Simulation summary

Formula  Symmetry  Functional  Remark  Mixing energy relative to Ra2PdO3 and Ba2PdO3 in the Immm structure [meV per atom]
Pd2RaBa3O6  No. 5  DFT-LDA  doubtful: it includes the strain energy of another functional's geometry  2.830
PdRaBaO3  No. 15  HISS  doubtful: the cell and its end members may not have kept one structure  5.637